Computed values

Crystal; Symmetry; Functional; Result
MoTaKO6; P2; r2SCAN; "electron polaron level below the CBM 1.26 eV; energy gain on self-trapping of an excess electron 0.48 eV; energy gain from electron self-localization on a metal or metalloid atom 0.48 eV"
TiAlRbO4; P21/m; r2SCAN+rVV10; "electron polaron level below the CBM 1.55 eV; energy gain on self-trapping of an excess electron 0.67 eV; energy level below the CBM of an electron self-trapped on Ti 1.55 eV"